Crystal & Space group & System & Method & Calculated bandgap [eV] \\
\hline
ordered Ta$_{0.5}$Nb$_{0.5}$WMo$_{4}$ & P-1 & +1.2% biaxial strain parallel to (100) & r2SCAN+SOC & 0.0 \\
CsIrTe$_{2}$ & R-3m & +0.75% uniaxial strain parallel to [0001] & DD-r2SCANH & 1.6 \\
Y2Rh3Zn & R-3m & - & HSE06 & 0.0 \\
NbRu2Ge & Fm-3m & on the lattice of HfRu2Ge & rev-vdW-DF2 & 0.0 \\
ordered Cd$_{0.2}$Zn$_{0.8}$O & R3m & - & TPSSh & 1.0 \\
AuInS$_{2}$ & R-3m & - & LDA & 0.8 \\
TaIn$_{2}$F$_{8}$ & C2/m & - & HSE06 & 0.0 \\
ordered Mg$_{0.4}$Cd$_{0.6}$Se$_{0.2}$S$_{0.8}$ & Cm & - & PBEsol & 1.6 \\